* isolated slab with 6 metal-atom layers built from bulk P42/nmc Hf0.5Zr0.5O2 in the (001) orientation, indexed using lattice parameters 3.6, 3.6 and 5.2 Å, alternating planes of hafnium and zirconium, uptake of 2 NH3 per 26 Å² cell on each face: r2SCAN+rVV10 (remark: not checked against measurements) polymorph energy of the bulk from which the slab was cut, measured from the monoclinic (P21/c) bulk 94.5 meV per cation
* a free-standing (001) film of 2 cation layers cut from non-polar orthorhombic (Pbcn) HfO2, indexed on a 4.9 × 5.7 × 5.2 Å cell, bare: r2SCAN on r2SCAN+rVV10 geometries (remark: not checked against measurements) polymorph energy of the bulk from which the slab was cut, measured from the monoclinic (P21/c) bulk 92.7 meV per cation
* free-standing (101) slab of polar orthorhombic (Pca21) ZrO2 with 8 cation layers, c as the polar axis, uptake of 3 NH3 per surface in a 37 Å² cell: one-shot HSE06 on r2SCAN+rVV10 orbitals and geometries (remark: not checked against measurements) polymorph energy of the bulk from which the slab was cut, measured from the monoclinic (P21/c) bulk 62.4 meV per cation